First-principles data

transition-state theory on RPBE//r2SCAN+rVV10 gives the etch step (*Si)2(*SiF)SiF + HF(g) → (*Si)(*SiF)SiF2 + *SiH (HF breaking the Si-Si back bond; biaxially strained by -2%) on Si(100)-(2×1), with one F on each dimer atom (1.14 nm² cell) (remark: r2SCAN+rVV10 missed its lab check on barriers) a log base 10 of the number of barrier crossings per second per open site from the gas at 25 °C and 1 Torr of -22.8, a log base 10 of the number of barrier crossings per second per open site from the gas at 250 °C and 1 Torr of -11.8 and a log base 10 of the number of barrier crossings per second per open site from the gas at 600 °C and 1 Torr of -5.9.
transition-state theory on r2SCAN+rVV10 gives the etch step (*NH)(*O)2SiF + HF(g) → (*NH)(*O)SiF2 + *OH (HF breaking the Si-O back bond; NH in place of one of the site's O neighbours) on α-cristobalite SiO2(101) with 4.9 single silanols per nm² (1.63 nm² cell) (remark: this method missed its lab check on barriers) a log base 10 of the number of barrier crossings per second per open site from the gas at 250 °C and 1 Torr of -5.6, a log base 10 of the number of barrier crossings per second per open site from the gas at 600 °C and 1 Torr of -2.4, a log₁₀ of the surface reaction rate constant k (s⁻¹) from the adsorbed state at 25 °C of -12.3, a log₁₀ of the surface reaction rate constant k (s⁻¹) from the adsorbed state at 250 °C of -1.9 and a log₁₀ of the surface reaction rate constant k (s⁻¹) from the adsorbed state at 600 °C of 3.7.